DFT results

formula; case; method; remark; result
Si(100)-(2×1), with one F on each dimer atom; "etch step (*Si)SiF3 + H2O(g) → *SiH + SiF3(OH)(g) (H2O breaking the last Si-Si back bond; once the site has reacted with 2 F2), 1.18 nm² cell"; HSE06-D3(BJ)//r2SCAN+rVV10 with a ωB97M-V cluster correction; "not checked against measurements; may include the relief of strain in an etched pit"; "overall reaction energy (isolated reactants to isolated products) -1.28 eV; energy of the adsorbed products relative to the separated reactants -1.77 eV; E_des of the gaseous product 0.49 eV"
clean W(110) surface; reaction Mo(cht)(CO)3 → Mo(cht)(CO)2* + CO* (Mo(cht)(CO)3 = tricarbonyl(cycloheptatriene)molybdenum), in-plane cell area 1.13 nm²; RPBE//r2SCAN+rVV10; not checked against measurements; ΔE_rxn (separated reactants → adsorbed products, surface annealed) -3.26 eV
CHNH2* dissociation to CNH2* + H* on the CoSi(100) surface exposing both Co and Si; -; RPBE//rev-vdW-DF2; not checked against measurements; reaction energy E_rxn, non-interacting separate adsorbates 0.58 eV
fluorinated alpha-Al2O3(0001), 15.3 F/nm²; ligand transfer F* + BCl3 → Cl* + BFCl2, which hands Cl to a top Al atom (originally bonded to 3 O and 3 F), 1.37 nm² slab cell; rev-vdW-DF2//r2SCAN+rVV10; "not checked against measurements; a surface atom is also pulled from its site; the product has a lower form"; "overall reaction energy, separated reactants to separated products 1.95 eV; energy to desorb the gaseous product 0.35 eV"